Simulation summary

r2SCAN+rVV10 gives a C atom (bonded to 3 H and N; one of 4 alike) of intact adsorbed Hf(NEtMe)4 on Si(100)(2×1) with 0.5 ML OH and 0.5 ML H paired on each dimer, with OH confined to one side of the row (coverage 0.42 per nm²) (remark: the surface is metastable, as it has a lower form; at best metastable, as a reacted form is lower) a minimum C–H bond length of 1.09 Å, a longest C–H bond length of 1.10 Å, a bonded C–N distance of 1.46 Å and a height above the topmost non-hydrogen atom of the adsorbate-free surface of 2.0 Å. G0W0@r2SCAN + r2SCAN relaxation energies gives a tantalum-on-aluminum substitution in AlGa$_{7}$As$_{8}$ in F-43m, #216 (an ordered alloy) (remark: spin-orbit coupling matters here, and is left out; less sure for a partly filled d or f shell; a charge may not be stable; not converged with the cell's size; not checked against measurements) a (2+/+) double donor level above the valence band of 0.37 eV. RPBE gives a single Rh adatom on TiN(111), with a full layer of O in the places of the next N, and H on one O in three (remark: the same calculation in r2SCAN+rVV10 missed its lab check on barriers; the search for paths was incomplete; a lower site may have been missed; the adatom is metastable, as it's lower once it enters or rearranges the surface; it may sink or react before it hops; a saddle lies slightly off the traced path; it has partly or wholly broken a bond of the surface; an idealized termination) a surface migration energy by the hopping mechanism, easiest direction of 0.955 eV. PBEsol on r2SCAN geometries gives Au on Si's site in RuSi in Pm-3m (remark: not checked against measurements; may not be converged with the cell's size) a solution energy of Au relative to bulk Au and bulk Si of 2.82 eV. PBE0-D3(BJ) on r2SCAN+rVV10 geometries gives the reaction Zr-O + HCl → Zr-Cl + H-O of one molecule with one Zr-O bond in Zr$_{2}$Al$_{2}$O$_{7}$ in non-crystalline form (lowest found in a search over such bonds) (remark: the same calculation in r2SCAN+rVV10 missed its lab check on reaction energies; a learned potential made the glass; the search is unsure in glasses with a metal; the attacked bond doesn't fully break) a Δ$_{r}$E relative to the infinitely separated molecule and glass, negative if exoergic of -0.53 eV. HSE06 + one-dimensional multiphonon theory predicts that Si on Ga's site next to a vacancy of Ga in InGaZnO4 in P2/m (with its cations ordered, net spin 1 μB at charge -1 and 0 μB at charge -2, in a metastable form at charge -1) (remark: one charge is never the lowest (negative U); from an extrapolated curve; near or past the s-wave limit, so it only shows fast capture; depends on where the coupling is taken; such values missed their lab check badly, and real capture can be far faster) has a direct NMP hole capture cross section, 300 K, charge state -2 of 1.7e-14 cm², a direct NMP hole capture cross section, 150 K, charge state -2 of 1.8e-14 cm², a direct NMP hole capture cross section, 450 K, charge state -2 of 2.2e-14 cm², a direct multiphonon rate coefficient for hole capture at T = 300 K into the defect with initial charge q = -2 of 1.4e-07 cm³/s and a thermal activation energy of σ$_{p}$ near 300 K, hole capture by the defect in charge state -2 of 0.01 eV. r2SCAN+rVV10//rev-vdW-DF2 gives the reaction Mo(CH2CHCH2)Cp(CO)2* → Mo(CH2CHCH2)Cp(CO)* + CO* on Mo(321) (remark: the same calculation in rev-vdW-DF2 missed its lab check; an adsorbate's ring lies on the surface, and has nearly left its metal) a reaction barrier measured from the adsorbed reactant of 0.50 eV. PBEsol (partly with r2SCAN force constants) + T-matrix and Boltzmann transport predicts that Ta on Ga's site in zinc-blende GaSb in F-43m (neutral, 2 unpaired electrons, 1e20 defects/cm³, 300 K, relaxation-time approximation) (remark: the same calculation in r2SCAN missed its lab check; leaves out scattering by the defect's spin or reorientation; the host's gap nearly or wholly closes in this functional; sensitive to a small gap between the defect's levels) has a phonon frequency at 50% thermal conductivity accumulation of 0.94 THz and a Λ$_{ph}$ at 50% cumulative κ$_{ph}$ of 300 nm. r2SCAN gives an In atom (bonded to 6 O; to 5 O without the defect; 2.96 Å from the defect) at interstitial H (charge -1; as a hydroxyl; nearest metals Ga at 2.5 Å, In at 2.7 Å, In at 2.8 Å, In at 3.0 Å and Ga at 3.0 Å) in amorphous In-Ga-Zn oxide (In:Ga:Zn = 2:3:1) (remark: such values missed their lab check, which had only other elements; a learned potential made the glass; it may ionize in a larger cell; metals trap two of the electrons, and in HSE06 such forms are almost never as stable as charge +1; the sign means little, as η is near 1) a ¹¹⁵In quadrupolar coupling constant C_Q of -160 MHz and a quadrupole asymmetry parameter η of 0.97. r2SCAN+rVV10 predicts that a 6-atom Mg cluster on the bare TiC(100) surface (lowest form found, unreacted with the surface) (remark: this method missed its lab check; a larger cell may hold a lower, longer shape) has an E$_{b}$/n relative to isolated adatoms (positive = attractive) of 0.57 eV, an E$_{detach}$ (one atom to an isolated adatom) of 0.89 eV, an energy per atom relative to the bulk metal of 0.08 eV, an E$_{bind}$ per atom, free-atom reference (positive = stable) of 1.74 eV, a fragmentation energy into adsorbed clusters of 4 and 2 atoms of 1.00 eV and a fragmentation energy into adsorbed clusters of 3 and 3 atoms of 1.11 eV. one-shot HSE06 on r2SCAN+rVV10 orbitals and geometries predicts that a freestanding (210)-oriented antipolar Pbca HfO$_{2}$ thin film with a thickness of 8 cation layers (indexed on a 10.0 × 5.2 × 5.0 Å cell, with 6 H2O taken up on each face per 73 Å² cell) (remark: not checked against measurements) has a relative energy ΔE taking the bulk m-phase (P21/c) and isolated H$_{2}$O at 0 K as zero of -8.1 meV per cation and an energy of the uncleaved crystal above the bulk monoclinic phase (space group P21/c) of 56.9 meV per cation. RPBE ΔSCF on r2SCAN+rVV10 geometries predicts that a Mo atom (bonded to 5 Cl, and to 2 Si and 2 Ti of the surface) of intact adsorbed MoCl5 on pristine C54 TiSi$_{2}$(001) (coverage 0.64 per nm²) (remark: its lab check passed, but had no case like this; the thin slab distorts; the surface is metastable, as it has a lower form; its calibration, in a metal, may not carry over; at best metastable, as a reacted form is lower; about the mean of a spin-split line; less sure for a transition metal in a compound) has a Mo 3d5/2 BE (vs. E$_{F}$, one-point calibration to experiment) of 228.10 eV. BEEF-vdW on rescaled rev-vdW-DF2 geometries predicts that ferromagnetic Ni(111) with subsurface interstitial B (2.1 B atoms/nm², most stable site up to 2.15 Å deep) (remark: the same calculation in rev-vdW-DF2 missed its lab check on pure metals) has an E$_{abs}$(B) vs. BH$_{3}$(g) − 3/2 H$_{2}$(g) (exothermic if < 0) of -0.88 eV and an energy difference ΔE with respect to B at the surface adsorption site of -0.64 eV. HSE06 ΔSCF on r2SCAN+rVV10 geometries gives a Cl atom (in ClFH; bonded to H and F) of reacted ClF3 (split into ClF (on H) and 2 × F (on Ge)) on Ge(100)-(2×1), with one H on each dimer atom (coverage 0.78 per nm²) (remark: not checked against measurements; other products may be lower; less sure, as electrons probably drifted into a level that the hole pulls down) a ΔE$_{B}$(Cl 2p3/2) relative to Cl bound to 3 F in ClF$_{3}$(g) of -9.05 eV. r2SCAN+rVV10 gives an N atom (in CH6AlN2; bonded to 2 H and N; accepting an H bond from N) of the adsorbed product of the step N-AlMe2* + N2H4 → N-AlMe(NHNH2)* + CH4 (earlier: AlMe3 monomer binds at N-H and loses Me as CH4) on AlN(10-10) slab with each top Al terminated by a single NH$_{2}$ and each top N by a single H (coverage 1.08 per nm²) (remark: the product may have lower forms) a bonded N–H distance of 1.02 Å, a d(N–N) of 1.45 Å, a length of the hydrogen bond accepted from nitrogen, measured between H and the acceptor of 2.38 Å and a height above the topmost non-hydrogen atom of the adsorbate-free surface of 2.3 Å. ωB97M-V/SMD//B3LYP-D4 predicts that the reaction Si(SiH$_{3}$)F$_{2}$-SiH$_{3}$ + H2O (Si-Si cleavage, aqueous, Si cluster model) (1 further explicit water, in pure water, direct path with no adduct) (remark: this method missed its lab check) has a Gibbs free energy barrier at 25 °C (largest rise from the reactants or any preceding minimum) of 107.1 kJ/mol and a log10 of the Eyring rate constant per bond (s⁻¹) in pure water at 25 °C of -6.0. transition-state theory on RPBE with r2SCAN+rVV10's prefactor predicts that a single Sb adatom on Mg(0001) (remark: the same calculation in r2SCAN+rVV10 missed its lab check on barriers) has an adatom hop rate per path along the easy diffusion direction at 25 °C of 4e+10 s⁻¹ and an adatom hop rate per path along the easy diffusion direction at 100 °C of 8.8e+10 s⁻¹. PBEsol at r2SCAN's lattice gives a pair made of a nitrogen-on-oxygen substitution and an aluminum-on-zirconium substitution in baddeleyite (zirconium oxide) (charge +2, at a 3-fold site of O, C1 symmetry) a mean N–O distance (defect N to 2 O neighbours) of 1.430 Å and a mean Al–O distance (defect Al to 3 O neighbours) of 1.874 Å. rev-vdW-DF2 gives the band of the umbrella of CH3 bonded to N (mixed with the antisymmetric deformation of CH3 bonded to Si; 2 modes per cell) at the reacting site after the step SiMe3(NMe2) → SiMe3* + NMe2* on bare GaAs(110) (1.4 nm² cell) (remark: not checked against measurements; the product may have lower forms) an out-of-plane IR intensity per cell of 1.8 km/mol. rev-vdW-DF2 with HSE06 band edges gives Ca on Zr's site in HfZrO4 in Cmmm (with the pure elements as reservoirs) (remark: not checked against measurements) an energy of defect formation with the Fermi level at the gap centre of 2.86 eV and a favoured charge state with the Fermi energy at the middle of the band gap of -2 e. r2SCAN-D4//ωB97X-D3(BJ) predicts that the gas-phase ion-pair formation e⁻ + GaMe3(thf) → GaMe2(thf)⁺ + CH3⁻ + e⁻ (thf: tetrahydrofuran) (remark: not checked against measurements) has a thermochemical onset at 0 K of 7.94 eV. r2SCAN gives an O atom (bonded to 2 In, 1 Ga and 1 Zn; 3.00 Å from the defect) at interstitial H (charge +1; as a hydroxyl; nearest metals Ga at 2.5 Å, In at 2.6 Å, In at 2.7 Å, In at 2.8 Å and In at 2.8 Å) in amorphous phase of In-Ga-Zn-O with 3:2:1 cation stoichiometry (remark: such values missed their lab check; a learned potential made the glass) a C_Q(¹⁷O) of 3.84 MHz and a quadrupole asymmetry parameter η of 0.86. r2SCAN+rVV10//rev-vdW-DF2 predicts that the reaction Al(CH3CH(CH2)CH3)(CH3)* → Al(CH3CH(CH2)CH3)* + CH3* on Al-terminated D023-ZrAl3(110) (remark: the same calculation in rev-vdW-DF2 missed its lab check; no saddle, as the path falls straight to the products; the top lies below the separated reactants or products) has a peak energy of the proposed reaction pathway with respect to the adsorbed reactant of -0.03 eV. rev-vdW-DF2 predicts that Rh(CH2CHCH2)(CO)2 adsorbed on Si-terminated MnP-type RhSi(011) (axes b < a < c) precovered with 3.8 N(CH3)2 per nm² (1.58 nm² cell) has a q$_{Bader}$(ads) of -1.32 e, a change in work function due to adsorption of 0.15 eV and a maximum harmonic vibrational wavenumber of the adsorbate of 3165 cm^-1.